Computed values

CoNb2S6 (#2) / r²SCAN+rVV10 / Co 3d orbital occupancy per atom 7.7 / centroid of the occupied Co 3d PDOS (EF = 0) -1.97 eV / Nb 4d orbital occupancy per atom 3.9 / S 3p orbital occupancy per atom 4.4 / centroid of the occupied S 3p PDOS (EF = 0) -3.22 eV
Pd6GeSi2 (#189) / r2SCAN / Pd 4d orbital occupancy per atom 9.3 / centroid of the occupied Pd 4d PDOS (EF = 0) -3.54 eV / Ge 4s orbital occupancy per atom 1.4 / centroid of the occupied Ge 4s PDOS (EF = 0) -9.59 eV / Ge 4p orbital occupancy per atom 2.8 / centroid of the occupied Ge 4p PDOS (EF = 0) -4.42 eV
KLiSn2Cl6 (P1) / r²SCAN+rVV10 / K 3p orbital occupancy per atom 6.0 / occupied K 3p band center relative to the valence band maximum -12.32 eV / Sn 5s orbital occupancy per atom 1.8 / occupied Sn 5s band center relative to the valence band maximum -4.36 eV / Sn 5p orbital occupancy per atom 1.4 / Cl 3p orbital occupancy per atom 5.5
CuAuZn3 (#11) / r2SCAN / Cu 3d orbital occupancy per atom 9.8 / centroid of the occupied Cu 3d PDOS (EF = 0) -3.43 eV / Au 5d orbital occupancy per atom 9.8 / centroid of the occupied Au 5d PDOS (EF = 0) -5.03 eV / Zn 3d orbital occupancy per atom 10 / centroid of the occupied Zn 3d PDOS (EF = 0) -7.84 eV
Mg3Cu2Ga4 (#12) / r2SCAN / Cu 3d orbital occupancy per atom 9.8 / centroid of the occupied Cu 3d PDOS (EF = 0) -3.45 eV / Ga 4s orbital occupancy per atom 1.3 / centroid of the occupied Ga 4s PDOS (EF = 0) -6.68 eV / Ga 4p orbital occupancy per atom 2.9 / centroid of the occupied Ga 4p PDOS (EF = 0) -3.30 eV
Cs2WO4 (#62) / r2SCAN / Cs 5p orbital occupancy per atom 5.9 / occupied Cs 5p band center relative to the valence band maximum -5.86 eV / W 5d orbital occupancy per atom 3.3 / occupied W 5d band center relative to the valence band maximum -2.74 eV / O 2p orbital occupancy per atom 4.9 / occupied O 2p band center relative to the valence band maximum -1.25 eV
Ti4Fe5Zn (P4/mmm) / r2SCAN / Ti 3d orbital occupancy per atom 3.0 / centroid of the occupied Ti 3d PDOS (EF = 0) -1.92 eV / Fe 3d orbital occupancy per atom 6.8 / centroid of the occupied Fe 3d PDOS (EF = 0) -2.28 eV / Zn 3d orbital occupancy per atom 9.9 / centroid of the occupied Zn 3d PDOS (EF = 0) -7.50 eV
La3GaSn6 (Cmmm) / r2SCAN / La 5d orbital occupancy per atom 2.3 / centroid of the occupied La 5d PDOS (EF = 0) -2.26 eV / La 4f orbital occupancy per atom 0.2 / centroid of the occupied La 4f PDOS (EF = 0) -1.21 eV / Ga 4s orbital occupancy per atom 1.4 / centroid of the occupied Ga 4s PDOS (EF = 0) -5.38 eV